First-principles data

A C atom (bonded to 3 H and Si; one of 3 alike) of intact adsorbed SiMe3(NMe2) on α-cristobalite SiO2(101) slab with a surface F density of 4.9 atoms/nm² (adsorbed at an areal density of 0.61/nm²) was studied in r²SCAN+rVV10, where its bond length C-H equals 1.09 Å, its bond length C-Si equals 1.86 Å and its height above the adsorbate-free surface's top heavy atom equals 1.1 Å.